DFT results

At the GGA-PBEsol level, rhombohedral B₅PAsSb₃ in #160 ((101̄0) in-plane biaxial strain of +1.5%, no out-of-plane cell relaxation) shows a calculated bandgap of 0.3 eV.
At the HSE level, hexagonal NaCdP in #194 shows a calculated bandgap of 1.0 eV.
At the r2SCAN-L level, B2NP in Pmn21 shows a calculated bandgap of 0.6 eV.
According to HSE03, BaNiZn in P63/mmc has a calculated bandgap of 0.0 eV.
At the r2SCAN0+SOC level, NaIBr6 in R-3 shows a calculated bandgap of 3.1 eV.
At the GGA-PBEsol level, tetragonal MgCd₂S₃ in #119 (+1.5% strain along the [001] axis, no transverse cell relaxation) shows a calculated bandgap of 1.6 eV.
At the HSE06+D3(BJ) level, monoclinic HfZrS₂Te₂ in #8 (under biaxial strain of -1% in the (100) plane) shows a calculated bandgap of 0.0 eV.
According to r2SCAN+rVV10, orthorhombic Al₃N₂P in #44 (under biaxial strain of -0.8% in the (001) plane) has a calculated bandgap of 0.0 eV.